Computed values

* pristine α-Al$_{2}$O$_{3}$(0001), surface Al atom (bonded to 6 O; 0.7 Å below the adsorbate-free surface's top heavy atom) beside reacted GeCl4 (split into Cl3Ge (on Al and O) and Cl (on Al)), surface coverage 0.73 nm⁻²: r2SCAN ΔSCF on r2SCAN+rVV10 geometries (remark: its lab check passed, but had no case like this; its calibration, in a metal, may not carry over; other products may be lower) core-level Al 2p3/2 binding energy (from the vacuum level of the adsorbate-free surface, calibrated to one measured line) 78.76 eV
* clean (2×1)-reconstructed Si$_{0.75}$Ge$_{0.25}$(001), reaction PH3(g) → PH2* + H* (dissociative adsorption) at the two atoms of one dimer (bare Si and bare Si), slab model with a 2.41 nm² lateral cell: rev-vdW-DF2//r2SCAN+rVV10 (remark: not checked against measurements; one random arrangement of the alloy) adsorption energy before reaction (negative if bound) -1.23 eV, reaction energy (from the separated reactants to the product) -2.08 eV
* CH$_{3}$I on the (321) surface of molybdenum: r2SCAN+rVV10//rev-vdW-DF2 (remark: the same calculation in rev-vdW-DF2 missed its lab check) adsorption energy (negative if bound) -1.46 eV, formation energy (against CH4(g), HI(g) and H2(g)) -0.73 eV
* methylated a-SiO$_{2}$ representing SiOCH, with surface densities of 2.8 nm⁻² for Si-CH$_{3}$ and 1.4 nm⁻² for OH, octylphosphonic acid adsorbed, 2.90 nm² of surface per supercell: transition-state theory on HSE06-D3(BJ)//r2SCAN+rVV10 (remark: not checked against measurements; one patch of a glass that a learned potential made; the slab may have a lower form) Arrhenius activation energy of molecular desorption (250 °C) 1.52 eV, log10 of the rate constant of molecular desorption in s⁻¹ (150 °C) 2.7, log10 of the rate constant of molecular desorption in s⁻¹ (250 °C) 6.1, log10 of the rate constant of molecular desorption in s⁻¹ (350 °C) 8.5, log10 of the rate constant of molecular desorption in s⁻¹ (450 °C) 10.2